DFT results

HfZrO4 (Cmmm), interstitial H by r²SCAN (remark: this charge state isn't settled) => nearest-neighbour distance d_NN of H (neighbour: Hf), charge -5 2.10 Å